Simulation summary

| crystal | system | theory | remark | Hf 4f7/2 BE shift from the substrate signal [eV] |
|---|---|---|---|---|
| monoclinic HfO2(001) hydroxylated to 7.6 bridged OH groups/nm² | Hf atom (in C6H17HfN2O; bonded to 2 N and O, and to 3 O of the surface) of the adsorbed product of the step O-Hf(NEtMe)3* + H2O → O-Hf(NEtMe)2(OH)* + HNEtMe (earlier: Hf(NEtMe)4 binds at O-H and loses NEtMe as HNEtMe), coverage 0.95 per nm² | PBEsol ΔSCF on r2SCAN+rVV10 geometries | its lab check passed, but had no case like this; the product may have lower forms; less sure for a transition metal in a compound | -0.55 |